DFT results

When HfTaPt6 (P6_3/mmc, No. 194) is calculated with DFT (r2SCAN), the ωp,min over all directions is 1.99 eV, the ωp (maximum over directions) is 2.63 eV, the ħω_p,a is 2.63 eV, the unscreened plasma frequency along b is 2.63 eV, the plasma frequency for light polarized along c is 1.99 eV and the √⟨v_F²⟩ is 2.99 10⁵ m/s.
We ran DFT (r2SCAN) on layered perovskite Sr2RuO4 (I4/mmm, No. 139) and found that its ωp,min over all directions is 0.53 eV, its ωp (maximum over directions) is 3.04 eV, its ħω_p,a is 3.04 eV, its unscreened plasma frequency along b is 3.04 eV, its plasma frequency for light polarized along c is 0.53 eV and its √⟨v_F²⟩ is 3.94 10⁵ m/s.
When BaPt3Si (P4mm) is calculated with DFT (r2SCAN), the ωp,min over all directions is 3.32 eV, the ωp (maximum over directions) is 3.62 eV, the ħω_p,a is 3.32 eV, the unscreened plasma frequency along b is 3.32 eV, the plasma frequency for light polarized along c is 3.62 eV and the √⟨v_F²⟩ is 7.16 10⁵ m/s.
When MAB phase Mn2AlB2 is calculated with DFT (r2SCAN), the ωp,min over all directions is 3.48 eV, the ωp (maximum over directions) is 3.95 eV, the ħω_p,a is 3.95 eV, the unscreened plasma frequency along b is 3.76 eV, the plasma frequency for light polarized along c is 3.48 eV and the √⟨v_F²⟩ is 3.78 10⁵ m/s.
We ran DFT (r2SCAN) on Zr5Si2Bi (I4/mcm, No. 140) and found that its ωp,min over all directions is 2.30 eV, its ωp (maximum over directions) is 2.64 eV, its ħω_p,a is 2.30 eV, its unscreened plasma frequency along b is 2.30 eV, its plasma frequency for light polarized along c is 2.64 eV and its √⟨v_F²⟩ is 2.39 10⁵ m/s.
We ran DFT (r2SCAN) on Co3Sn2S2 (R-3m) and found that its ωp,min over all directions is 1.31 eV, its ωp (maximum over directions) is 1.33 eV, its ħω_p,a is 1.33 eV, its unscreened plasma frequency along b is 1.33 eV, its plasma frequency for light polarized along c is 1.31 eV and its √⟨v_F²⟩ is 2.08 10⁵ m/s.
When Os2Be2Al (P4/mbm) is calculated with DFT (r2SCAN), the ωp,min over all directions is 2.49 eV, the ωp (maximum over directions) is 2.61 eV, the ħω_p,a is 2.49 eV, the unscreened plasma frequency along b is 2.49 eV, the plasma frequency for light polarized along c is 2.61 eV and the √⟨v_F²⟩ is 2.36 10⁵ m/s.
When Ba3Ge2N2 (P2_1/m, No. 11) is calculated with r2SCAN+rVV10, the ωp,min over all directions is 0.39 eV, the ωp (maximum over directions) is 3.32 eV, the ħω_p,a is 0.47 eV, the unscreened plasma frequency along b is 3.32 eV, the plasma frequency for light polarized along c is 0.50 eV and the √⟨v_F²⟩ is 4.40 10⁵ m/s.
We ran DFT (r2SCAN) on Nb6Mo5Pt (Immm, No. 71) and found that its ωp,min over all directions is 4.17 eV, its ωp (maximum over directions) is 5.03 eV, its ħω_p,a is 4.17 eV, its unscreened plasma frequency along b is 5.03 eV, its plasma frequency for light polarized along c is 4.41 eV and its √⟨v_F²⟩ is 5.32 10⁵ m/s.
We ran DFT (r2SCAN) on Al11Se16 (P-4m2, No. 115) and found that its ωp,min over all directions is 2.07 eV, its ωp (maximum over directions) is 2.32 eV, its ħω_p,a is 2.32 eV, its unscreened plasma frequency along b is 2.32 eV, its plasma frequency for light polarized along c is 2.07 eV and its √⟨v_F²⟩ is 6.06 10⁵ m/s.
We ran DFT (r2SCAN) on MnNi6Zn (P4/mmm) and found that its ωp,min over all directions is 5.44 eV, its ωp (maximum over directions) is 5.69 eV, its ħω_p,a is 5.44 eV, its unscreened plasma frequency along b is 5.44 eV, its plasma frequency for light polarized along c is 5.69 eV and its √⟨v_F²⟩ is 4.75 10⁵ m/s.
When PdPtTe3 (R-3m, No. 166) is calculated with DFT (r2SCAN), the ωp,min over all directions is 2.72 eV, the ωp (maximum over directions) is 4.46 eV, the ħω_p,a is 4.46 eV, the unscreened plasma frequency along b is 4.46 eV, the plasma frequency for light polarized along c is 2.72 eV and the √⟨v_F²⟩ is 6.76 10⁵ m/s.
When Sr5Rh14B10 (Fmmm) is calculated with DFT (r2SCAN), the ωp,min over all directions is 2.17 eV, the ωp (maximum over directions) is 2.79 eV, the √⟨v_F²⟩ is 4.25 10⁵ m/s, the resistivity–MFP product is 37.7 10⁻¹⁶ Ω m², the ρλ figure of merit along the optimum axis is 30.0 10⁻¹⁶ Ω m² and the product of bulk resistivity and mean free path along the least favourable axis is 49.5 10⁻¹⁶ Ω m².
We ran DFT (r2SCAN) on Nb4AlC2 (P6_3/mmc, No. 194) and found that its ωp,min over all directions is 1.25 eV, its ωp (maximum over directions) is 4.26 eV, its resistivity–MFP product is 23.0 10⁻¹⁶ Ω m², its ρλ figure of merit along the optimum axis is 16.2 10⁻¹⁶ Ω m², its product of bulk resistivity and mean free path along the least favourable axis is 147.1 10⁻¹⁶ Ω m² and its √⟨v_F²⟩ is 5.31 10⁵ m/s.
When BaLaCu10 (Pmmm, No. 47) is calculated with DFT (r2SCAN), the ωp,min over all directions is 3.39 eV, the ωp (maximum over directions) is 5.44 eV, the ħω_p,a is 5.44 eV, the unscreened plasma frequency along b is 3.57 eV, the plasma frequency for light polarized along c is 3.39 eV and the √⟨v_F²⟩ is 4.80 10⁵ m/s.
We ran r2SCAN+rVV10 on Ag3TeSe4 (Cmmm, No. 65) and found that its ωp,min over all directions is 4.25 eV, its ωp (maximum over directions) is 4.40 eV, its ħω_p,a is 4.40 eV, its unscreened plasma frequency along b is 4.25 eV, its plasma frequency for light polarized along c is 4.27 eV and its √⟨v_F²⟩ is 5.88 10⁵ m/s.
When CaAgSn (P-6m2, No. 187) is calculated with DFT-PBEsol, the ωp,min over all directions is 2.46 eV, the ωp (maximum over directions) is 3.37 eV, the ħω_p,a is 3.37 eV, the unscreened plasma frequency along b is 3.37 eV, the plasma frequency for light polarized along c is 2.46 eV and the √⟨v_F²⟩ is 6.03 10⁵ m/s.
When Ta6Fe7 (R-3m) is calculated with r2SCAN+rVV10, the ωp,min over all directions is 1.31 eV, the ωp (maximum over directions) is 2.52 eV, the ħω_p,a is 2.52 eV, the unscreened plasma frequency along b is 2.52 eV, the plasma frequency for light polarized along c is 1.31 eV and the √⟨v_F²⟩ is 1.81 10⁵ m/s.
When MgZr5N6 (C2/m, No. 12) is calculated with r2SCAN+rVV10, the ωp,min over all directions is 4.59 eV, the ωp (maximum over directions) is 6.41 eV, the ħω_p,a is 5.05 eV, the unscreened plasma frequency along b is 5.61 eV, the plasma frequency for light polarized along c is 5.49 eV and the √⟨v_F²⟩ is 7.35 10⁵ m/s.
We ran DFT (r2SCAN) on CeFe2GeC (Cmcm) and found that its ωp,min over all directions is 0.46 eV, its ωp (maximum over directions) is 0.78 eV, its ħω_p,a is 0.78 eV, its unscreened plasma frequency along b is 0.46 eV, its plasma frequency for light polarized along c is 0.68 eV and its √⟨v_F²⟩ is 1.44 10⁵ m/s.
We ran DFT-PBEsol on Sc2Ni2Sn (P4/mbm, No. 127) and found that its ωp,min over all directions is 3.08 eV, its ωp (maximum over directions) is 5.66 eV, its √⟨v_F²⟩ is 3.85 10⁵ m/s, its resistivity–MFP product is 12.5 10⁻¹⁶ Ω m², its ρλ figure of merit along the optimum axis is 7.4 10⁻¹⁶ Ω m² and its product of bulk resistivity and mean free path along the least favourable axis is 19.1 10⁻¹⁶ Ω m².
We ran DFT (r2SCAN) on LaNiGe2 (Cmcm) and found that its ωp,min over all directions is 3.24 eV, its ωp (maximum over directions) is 4.64 eV, its ħω_p,a is 4.54 eV, its unscreened plasma frequency along b is 3.24 eV, its plasma frequency for light polarized along c is 4.64 eV and its √⟨v_F²⟩ is 5.36 10⁵ m/s.
We ran DFT (r2SCAN) on Pt2AgGa (P4/mmm, No. 123) and found that its ωp,min over all directions is 3.13 eV, its ωp (maximum over directions) is 3.61 eV, its resistivity–MFP product is 29.4 10⁻¹⁶ Ω m², its ρλ figure of merit along the optimum axis is 26.9 10⁻¹⁶ Ω m², its product of bulk resistivity and mean free path along the least favourable axis is 30.8 10⁻¹⁶ Ω m² and its √⟨v_F²⟩ is 6.11 10⁵ m/s.
We ran DFT (r2SCAN) on Sc2ZnN (Cmcm, No. 63) and found that its ωp,min over all directions is 1.35 eV, its ωp (maximum over directions) is 4.28 eV, its ħω_p,a is 4.28 eV, its unscreened plasma frequency along b is 1.35 eV, its plasma frequency for light polarized along c is 2.19 eV and its √⟨v_F²⟩ is 3.26 10⁵ m/s.
We ran r2SCAN+rVV10 on Y5Hg2Te2 (Cmce, No. 64) and found that its ωp,min over all directions is 1.12 eV, its ωp (maximum over directions) is 1.17 eV, its ħω_p,a is 1.17 eV, its unscreened plasma frequency along b is 1.12 eV, its plasma frequency for light polarized along c is 1.15 eV and its √⟨v_F²⟩ is 1.87 10⁵ m/s.
When Hf3GaN (Cmcm, No. 63) is calculated with DFT (r2SCAN), the ωp,min over all directions is 2.36 eV, the ωp (maximum over directions) is 5.66 eV, the ħω_p,a is 5.66 eV, the unscreened plasma frequency along b is 2.36 eV, the plasma frequency for light polarized along c is 3.54 eV and the √⟨v_F²⟩ is 4.72 10⁵ m/s.
When Y5CuPb3 (P6_3/mcm, No. 193) is calculated with DFT (r2SCAN), the ωp,min over all directions is 1.56 eV, the ωp (maximum over directions) is 2.98 eV, the ħω_p,a is 1.56 eV, the unscreened plasma frequency along b is 1.56 eV, the plasma frequency for light polarized along c is 2.98 eV and the √⟨v_F²⟩ is 2.77 10⁵ m/s.
When CdI2-type ZrTe2 is calculated with DFT (r2SCAN), the ωp,min over all directions is 1.42 eV, the ωp (maximum over directions) is 2.54 eV, the ħω_p,a is 2.54 eV, the unscreened plasma frequency along b is 2.54 eV, the plasma frequency for light polarized along c is 1.42 eV and the √⟨v_F²⟩ is 4.83 10⁵ m/s.
We ran r2SCAN+rVV10 on Ti2NiB2 (Cmmm, No. 65) and found that its ωp,min over all directions is 2.66 eV, its ωp (maximum over directions) is 4.93 eV, its ħω_p,a is 4.93 eV, its unscreened plasma frequency along b is 2.66 eV, its plasma frequency for light polarized along c is 4.42 eV and its √⟨v_F²⟩ is 3.56 10⁵ m/s.
We ran DFT (r2SCAN) on Ti3MoAl2 (P-3m1, No. 164) and found that its ωp,min over all directions is 1.59 eV, its ωp (maximum over directions) is 1.63 eV, its ħω_p,a is 1.63 eV, its unscreened plasma frequency along b is 1.63 eV, its plasma frequency for light polarized along c is 1.59 eV and its √⟨v_F²⟩ is 2.10 10⁵ m/s.
We ran DFT (r2SCAN) on Hf2Pd3Hg (P4mm, No. 99) and found that its ωp,min over all directions is 2.71 eV, its ωp (maximum over directions) is 3.95 eV, its ħω_p,a is 3.95 eV, its unscreened plasma frequency along b is 3.95 eV, its plasma frequency for light polarized along c is 2.71 eV and its √⟨v_F²⟩ is 4.88 10⁵ m/s.
We ran DFT (r2SCAN) on TiNb5C5 (Cm, No. 8) and found that its ωp,min over all directions is 3.18 eV, its ωp (maximum over directions) is 3.71 eV, its ħω_p,a is 3.28 eV, its unscreened plasma frequency along b is 3.44 eV, its plasma frequency for light polarized along c is 3.46 eV and its √⟨v_F²⟩ is 4.22 10⁵ m/s.